ZnCu$_2$Al$_3$ [No. 123]
functional: optB88-vdW
DOS within ~0.2 eV of E$_F$: 0.294 states/eV per atom

Mn$_2$Co$_3$GaS$_8$ [No. 166]
functional: MACE-MPA-0 (machine-learned potential)
remark: not the ground state
bulk modulus B: 66 GPa

NiPtAgCuTi4 [Pmm2]
functional: DFT-PBEsol
total magnetic moment per atom: 0.05 μB/atom

Cs$_2$NiBrCl$_5$ [No. 107], under biaxial strain of -1.2% in the (001) plane
functional: DFT-HSE06
ε$_{zz}$ (z normal to the (001) plane): 1.260 %

Sr$_2$LaMn$_2$O$_7$ [No. 107], non-spin-polarized
functional: DFT-r2SCAN
volume per atom: 11.9 Å³/atom

ScP [No. 187], -1.5% [11$\bar{2}$0] uniaxial strain
functional: WC
DOS within ~0.2 eV of E$_F$: 0.135 states/eV per atom

SnBiS [No. 12]
functional: vdW-DF-cx
volume per atom: 30.0 Å³/atom

ZrNbCN [Pmma], +0.5% biaxial strain in the (001) plane
functional: HISS
DOS within ~0.2 eV of E$_F$: 0.162 states/eV per atom

BaSr$_4$O$_5$ [No. 12]
functional: DFT-r2SCAN
lattice constant a: 12.31 Å
b lattice parameter: 3.703 Å
c: 9.106 Å
crystallographic density D$_x$: 5.222 g/cm³
⟨d$_{NN}$⟩: 2.560 Å
conventional-cell β: 119.6 deg

Ti3Pt2Ni [P21/m]
functional: DFT-PBEsol
bulk modulus B: 175 GPa

SnMg$_2$F$_6$ [No. 189], +1% axial strain along [0001] at fixed cross-section
functional: PBE0@PBE
computed lowest direct bandgap: 6.256 eV

IrPtNi$_2$Al$_4$ [No. 107]
functional: MACE-MPA-0 (machine-learned potential)
volume per atom: 13.3 Å³/atom